- AlBe2GaN6Si2 (P1, No. 1): M05 calculated smallest direct gap 7.325 eV
- BiInSnTe4, sheet, uniaxial strain εxx = +1%, x ∥ shortest lattice vector: HSEsol calculated smallest direct gap 1.406 eV, energy relative to the unstrained cell -3.053 meV/atom, uniaxial stress, positive in tension -0.332 N/m